Computed values

crystal	case	method	remark	core-level O 1s binding-energy shift (relative to its element's mean in the defect-free film) [eV]
InGaZnO4 with an amorphous structure	O atom (neighbours In at 2.10 Å (which has 5 O), In at 2.12 Å (5 O), In at 2.13 Å (5 O); 2.85 Å from the defect) at an O vacancy (charge +2; the missing O was bonded to 1 In, 1 Ga and 1 Zn; nearest metals Zn at 2.3 Å, In at 2.6 Å, Ga at 2.7 Å, Zn at 3.2 Å and In at 3.4 Å)	HSE06 ΔSCF on r2SCAN geometries	not checked against measurements; a learned potential made the glass; without the cell's charged background, about 0.2 eV higher per unit of positive charge	0.13